compound; system; functional; remark; electron binding energy of occupied level 7, numbered downward from the highest with degenerate levels taken together [eV]; electron binding energy of occupied level 8, numbered downward from the highest with degenerate levels taken together [eV]; electron binding energy of occupied level 9, numbered downward from the highest with degenerate levels taken together [eV]; electron binding energy of occupied level 10, numbered downward from the highest with degenerate levels taken together [eV]; electron binding energy of occupied level 11, numbered downward from the highest with degenerate levels taken together [eV]; electron binding energy of occupied level 12, numbered downward from the highest with degenerate levels taken together [eV]
gaseous Ni(EtCp); name: (ethylcyclopentadienyl)nickel; G0W0@ωB97X-D3(BJ)//ωB97X-D3(BJ); not checked against measurements; 8.4; 8.6; 8.8; 9.1; 9.3; 9.5